Simulation summary

With HSE06, we obtain for Ti on In's site with added H near the interface of amorphous HfO2 on amorphous In3GaZn2O8 (3.1 Å into the amorphous In3GaZn2O8 from interface 1) (remark: one site in one model) an integrated spin density in charge state +2 of 0.00 μB.
Calculations on interstitial H paired with interstitial H in monoclinic ZrO2 in No. 14 (charge -1, spin 1/2, about C1 symmetry, nucleus: O with 4 Zr at 2.15 to 2.28 Å, 2.16 Å from the atom with the most spin) with PBEsol on HSE06 geometries (remark: this charge is never the stable one) yield a ¹⁷O isotropic hyperfine coupling constant of 1.85 MHz, an axial component of the ¹⁷O hyperfine tensor, (A∥ − A_iso)/2 of -5.35 MHz, a ¹⁷O quadrupole coupling constant of 0.37 MHz and a Voronoi atomic spin population ρ of 0.061 electrons.
With PBEsol ΔSCF on r2SCAN+rVV10 geometries, we obtain for a surface O atom (bonded to 2 H; accepting 2 H bonds from O, donating an H bond to O; 0.5 Å above the adsorbate-free surface's top heavy atom) beside reacted MeCHO (bonded to the surface, from which H2O came loose) on a-Al2O3 functionalized with OH at 7.2 groups/nm² (adsorbed at an areal density of 0.90/nm²) (remark: one small patch, and a learned potential made the glass; the surface is metastable, as it has a lower form; other products may be lower) an O 1s binding energy (referenced to the vacuum level of the adsorbate-free surface, calibrated to one measured line) of 538.27 eV and an O 1s relative binding energy (substrate line set to zero) of 2.22 eV.
Calculations on a single substitutional Pt impurity in the surface plane of Al(111) with r2SCAN+rVV10 on rescaled rev-vdW-DF2 geometries (remark: the same calculation in rev-vdW-DF2 missed its lab check on pure metals) yield a reaction energy ΔE for host + Pt(s) → Pt-substituted host + Al(s) of -1.94 eV.
With B2GP-PLYP-D3(BJ)//ωB97X-D3(BJ), we obtain for the dissociative (e,2e) ionization of gas-phase InH2(OH2) to H2O⁺ and neutral InH2 (remark: not checked against measurements) an E_th (thermochemical, 0 K) of 12.81 eV.
Calculations on the reaction Si-N + NH3 → Si-NH2 + H-N of one molecule with one Si-N bond in vitreous Si2N2O (single representative site, r(Si–N) = 1.72 Å, 4 N on the target Si, 3 Si on the leaving N, angles to the bond 118°/128°, before the molecule is introduced) with r2SCAN+rVV10 (remark: a learned potential made the glass) yield an attacked-Si Bader charge of 3.10 e and a Bader charge on the leaving N atom of -2.32 e.
Calculations on a substitutional Nb impurity in Cu in No. 225 with RPBE + defect scattering theory yield a dρ_0/dc (c → 0) of 16.8 μΩ cm per at.%.
With LAK on r2SCAN geometries, we obtain for an In atom (bonded to 6 O; to 5 O without the defect; 2.73 Å from the defect) at interstitial H (charge -1; as a hydroxyl; nearest metals In at 2.7 Å, In at 2.8 Å, Ga at 3.2 Å, In at 3.5 Å and Zn at 3.5 Å) in melt-quenched amorphous InGaZnO4 (quench rate 270 K/ps) (remark: such values missed their lab check, which had only other elements; a learned potential made the glass; it may ionize in a larger cell; metals trap two of the electrons, and in HSE06 such forms are almost never as stable as charge +1) a C_Q(¹¹⁵In) of 225 MHz.
Calculations on an interstitial Na in p-OSG (SiCOH), CH3/Si = 2/3 (for q = 0, averaged over cells with only the lowest-energy site of each counted) with r2SCAN (remark: not checked against measurements; the glass is a bond-switching model) yield a solution energy relative to bulk Na of 0.79 eV and a formation energy with μ_Na set to the energy of an isolated Na atom of -0.29 eV.
With r2SCAN, we obtain for an O atom (bonded to 3 In and 1 Zn; 2.55 Å from the defect) at interstitial H (charge -1; as H on metal; nearest metals Zn at 1.7 Å, In at 1.9 Å, In at 2.8 Å, Zn at 3.0 Å and Zn at 3.2 Å) in amorphous In-Ga-Zn oxide (In:Ga:Zn = 3:1:2) (remark: not checked against measurements; a learned potential made the glass; usually not the lowest form at this charge; includes a lasting rearrangement of the glass; without the cell's charged background, about 0.2 eV higher per unit of positive charge; with the core hole its sign may differ) an initial-state O 1s core-level shift (CLS) from the mean O binding energy in the defect-free film of 0.18 eV and an initial-state O 1s core-level binding energy shift relative to the same atom in the defect-free structure of -0.05 eV.
Calculations on the elementary step C2H2_ad → 2 CH_ad on Ir(111) with a B precoverage of 23.3 × 10¹⁴ atoms/cm² (simulation cell of 1.03 nm² in the surface plane) with optB88-vdW//rev-vdW-DF2 (remark: the same calculation in rev-vdW-DF2 missed its lab check on clean surfaces' barriers; the saddle has no imaginary mode on a rigid slab; the surface itself rearranges; the layer rearranges into a higher form than its reference, and a lower one may exist; the search may have missed a lower arrangement of the layer) yield an apparent activation energy relative to the gas-phase reactant of -2.56 eV.
Calculations on the gas-phase dissociative ionization e⁻ + BMe2(iPr) → BMe(iPr)⁺ + CH3 + 2 e⁻ with B2GP-PLYP-D3(BJ)//ωB97X-D3(BJ) (remark: not checked against measurements) yield an E_th (thermochemical, 0 K) of 10.13 eV.
Calculations on N on O's site next to a vacancy of O in monoclinic HfO2 in P21/c (charge +3, on the O site with 3 Hf at 2.04 to 2.14 Å) with r2SCAN (remark: such values missed their lab check) yield an initial-state chemical shift of the oxygen 1s binding energy for one atom 2.2 Å from the centre of the defect, referenced to the perfect lattice of 2.22 eV, an initial-state chemical shift of the oxygen 1s binding energy for one atom 2.3 Å from the centre of the defect, referenced to the perfect lattice of 1.01 eV, an initial-state O 1s ΔBE referenced to the defect-free host (1 atom, distance to defect center 2.7 Å, algebraic minimum over 2 nonequivalent sites at that distance) of 0.47 eV, an initial-state ΔE_B(O 1s) w.r.t. perfect crystal (one atom at r = 2.7 Å from defect center, higher-valued of 2 site types at this r) of 0.65 eV, an initial-state chemical shift of the oxygen 1s binding energy for one atom 2.9 Å from the centre of the defect, referenced to the perfect lattice of 1.02 eV and an initial-state chemical shift of the oxygen 1s binding energy for one atom 3.0 Å from the centre of the defect, referenced to the perfect lattice of 0.48 eV.
Calculations on migration of the H interstitial in CaF2-type CoSi2 (path: the lowest for long-range travel) with RPBE (remark: not checked against measurements) yield a diffusion energy barrier of 0.21 eV, a migration volume (positive if pressure raises the barrier) of 1.3 Å^3, a dE_m/dε for in-plane biaxial strain, (001) plane (ε > 0 in tension, min. over orientations) of -75 meV/%, a strain derivative of the migration barrier for biaxial strain in the (001) plane (tensile positive), maximum over orientations of 118 meV/%, a lower limit over orientations of the slope of hopping barrier versus tensile strain, uniaxial loading along [100] of -82 meV/% and a largest (most positive) strain coefficient of the migration energy among orientations, under uniaxial tension along [100] of 36 meV/%.
Calculations on the reaction H2* → 2 H* on Mo(321) precovered with 10.8 F per nm² (1.11 nm² cell) with r2SCAN+rVV10//rev-vdW-DF2 (remark: the same calculation in rev-vdW-DF2 missed its lab check on clean surfaces' barriers; it binds differently on the clean surface) yield a coverage-induced shift of the transition-state energy from its clean-surface value, both relative to the gas phase of 0.81 eV.
Calculations on the reaction cyclo[CH(SiCl3)CHCHCHCH]* → (Cp)* + SiCl3* on Ni/Si-terminated NiSi(010) (axes b < a < c) with rev-vdW-DF2 (remark: not checked against measurements) yield a reaction energy E_rxn, non-interacting separate adsorbates of -0.43 eV.
With B2GP-PLYP-D3(BJ)//ωB97X-D3(BJ), we obtain for the gas-phase dissociative ionization e⁻ + Ir(NMe2)3 → Ir(NMe2)2⁺ + NMe2 + 2 e⁻ (remark: not checked against measurements; a ground state's spin is unsure) an E_th (thermochemical, 0 K) of 10.30 eV.
With LAK on r2SCAN geometries, we obtain for an O atom (bonded to 1 In, 1 Ga and 1 Zn at 1.88 to 2.06 Å) in amorphous mixed oxide of indium, gallium and zinc in the atomic proportions 1:1:4 (quenched structure 1, no defects) (remark: such values missed their lab check; a learned potential made the glass) a ¹⁷O quadrupole coupling constant (C_Q) of 4.56 MHz.
Calculations on Ni on In's site in bixbyite In2O3 in Ia-3 (charge -1, spin 1, on the In site with 6 O at a mean 2.18 Å, about S6 symmetry, nucleus: Ni with 6 O at 2.15 Å, part of the defect and with the most spin) with DD-PBE0 on HSE06 geometries (remark: not checked against measurements) yield a nickel-61 quadrupolar coupling constant C_Q of -3.54 MHz.
Calculations on a vacancy of Ca in CaF2 in Fm-3m (in its lowest form at each charge) with HSEsol (remark: not checked against measurements) yield an isotropic elastic dipole in charge state -2 with the Fermi level at the VBM (positive for lattice expansion) of 9.8 eV.
With r2SCAN ΔSCF on r2SCAN+rVV10 geometries, we obtain for a C atom (in C2H5; bonded to 3 H and C) of reacted AlEt3 (split into C4H10Al (on O) and C2H5 (on Si)) on CH3-terminated amorphous SiO2 (4.1 Si-CH3 nm⁻²) (adsorbed at an areal density of 0.69/nm²) (remark: its lab check passed, but had no case like this; one small patch, and a learned potential made the glass; other products may be lower) a C 1s binding energy (referenced to the vacuum level of the adsorbate-free surface, calibrated to one measured line) of 290.03 eV.
With scalar-relativistic Hartree-Fock, we obtain for a two-atom system of uncharged Ar and Fe in free space (lowest state found, E(AB) − E(A) − E(B)) (remark: not checked against measurements) an interaction energy ΔE_int at 0.2 Å of 8930.6 eV, an interaction energy ΔE_int at 0.25 Å of 5589.4 eV, an interaction energy ΔE_int at 0.3 Å of 3655.0 eV, an interaction energy ΔE_int at 0.35 Å of 2460.6 eV, an interaction energy ΔE_int at 0.4 Å of 1708.0 eV and an interaction energy ΔE_int at 0.45 Å of 1228.7 eV.
Calculations on O3* → O2* + O* on Pt(111) with harmonic transition-state theory on RPBE//rev-vdW-DF2 (remark: it probably has a faster way to split) yield a log10 of the forward rate coefficient in s⁻¹ at 200 °C of 11.2, a log10 of the forward rate coefficient in s⁻¹ at 300 °C of 11.4, a log10 of the forward rate coefficient in s⁻¹ at 400 °C of 11.6, a base-10 logarithm of the per-site reverse rate constant in s⁻¹ at 300 °C and unit coverages of 1.0 and a reactive sticking coefficient at 300 °C (log10) of 0.0.
With r2SCAN + Boltzmann transport with a constant mean free path, we obtain for LuNiP in No. 194 (relaxed using the r2SCAN functional) (remark: this method missed its lab check) a single-band carrier concentration at 295 K from the absolute value of the mean R_H of 4.75 ×10²² cm⁻³ and a Hall mobility μ_H at 295 K per nanometer of mean free path of 0.805 cm2/V·s.
Calculations on the gas-phase dissociative electron attachment e⁻ + CF3C≡CH → CF2CCH⁻ + F (parent molecule: 3,3,3-trifluoropropyne) with PBE0-D3(BJ)//ωB97X-D3(BJ) (remark: not checked against measurements) yield an E_th (thermochemical, 0 K) of 3.67 eV.
With r2SCAN, we obtain for an O atom (neighbours Ga at 1.81 Å (which has 4 O), In at 2.08 Å (5 O), In at 2.20 Å (6 O); 2.58 Å from the defect) at interstitial H (charge -1; as H on metal; nearest metals In at 1.8 Å, Ga at 2.7 Å, In at 2.8 Å, Ga at 2.9 Å and Ga at 3.1 Å) in indium gallium oxide (amorphous, 1 In per 1 Ga) (remark: such values missed their lab check; a learned potential made the glass; usually not the lowest form at this charge) a ¹⁷O quadrupole coupling constant (C_Q) of 4.73 MHz and an electric field gradient asymmetry parameter of 0.13.
Calculations on gas-phase GeH3(CF3) fragmenting into GeH2(CF3) and atomic hydrogen with PBE0-D3(BJ)//ωB97X-D3(BJ) (remark: not checked against measurements) yield a bond strength (BDE, 0 K) of 3.49 eV.
With r2SCAN, we obtain for a freestanding 0.54 nm thick membrane with (111) surface orientation, made of RhSi in No. 198 (8 atomic layers thick, inequivalent surfaces, Rh termination on top, cleaved 0.81 Å above the next Si plane) (remark: not checked against measurements) an E − E_bulk per atom at 0 K of 0.583 eV per atom and an energy relative to bulk, normalised to the nominal surface area (T = 0 K) of 1.96 J m-2.
With r2SCAN+rVV10, we obtain for AlN with 41.7% cation-site Sc doping in the layered-hexagonal (h-BN-type) phase, layers held planar (epitaxially strained to the (0001) plane of the wurtzite phase at -1% biaxial strain, single Al28Sc20N48 SQS) (remark: not checked against measurements) a film energy relative to the wurtzite-type film of 235.5 meV per formula unit.
Calculations on the gas-phase oxidative addition RhCl(CO) + HCl → RhHCl2(CO) with transition-state theory with Eckart tunneling on CCSD(T)//ωB97X-D3(BJ) (remark: the same calculation in ωB97M-V missed its lab check on rates; needs a change of spin, so may be far slower; may be far slower at low pressure; a path in another spin may be far faster; its basis overbinds saddles with such heavy atoms, so the barrier is probably too low) yield a log10 k (k in cm³ molecule⁻¹ s⁻¹, 100 °C, triplet path, high-pressure limit) of -17.0, a log10 k (k in cm³ molecule⁻¹ s⁻¹, 200 °C, triplet path, high-pressure limit) of -15.8, a log10 k (k in cm³ molecule⁻¹ s⁻¹, 300 °C, triplet path, high-pressure limit) of -15.0 and a log10 k (k in cm³ molecule⁻¹ s⁻¹, 400 °C, triplet path, high-pressure limit) of -14.4.
With HSE06, we obtain for Os on Ga's site in beta-Ga2O3 in C2/m (in its lowest form at each charge) (remark: the supercell may bias an open shell's anisotropy; not checked against measurements) a hydrostatic strain-induced shift in formation energy for charge state q = +1 at ΔV/V = -1.5%, with E_F at the valence band maximum of 57 meV, a hydrostatic strain-induced shift in formation energy for charge state q = +1 at ΔV/V = +1.5%, with E_F at the valence band maximum of -55 meV, a ΔE_form (-2% biaxial strain, (001) plane, q = +1, E_F at VBM) of 122 meV, a ΔE_form (+2% biaxial strain, (001) plane, q = +1, E_F at VBM) of -34 meV, a strain-induced shift in formation energy for charge state q = +1 with E_F at the valence band maximum, uniaxial stress along [100], ε = -1% of -7 meV and a strain-induced shift in formation energy for charge state q = +1 with E_F at the valence band maximum, uniaxial stress along [100], ε = +1% of 9 meV.
Calculations on the gas-phase protolysis Al(CH3)3 + HI → Al(CH3)2I + CH4 with transition-state theory with Eckart tunneling on PW6B95-D3(BJ)//ωB97X-D3(BJ) (remark: the same calculation in ωB97M-V missed its lab check on rates) yield a log10 of the bimolecular rate constant in cm³/(molecule·s) at 100 °C (high-pressure limit) of -13.4, a log10 of the bimolecular rate constant in cm³/(molecule·s) at 200 °C (high-pressure limit) of -13.3, a log10 of the bimolecular rate constant in cm³/(molecule·s) at 300 °C (high-pressure limit) of -13.2 and a log10 of the bimolecular rate constant in cm³/(molecule·s) at 400 °C (high-pressure limit) of -13.0.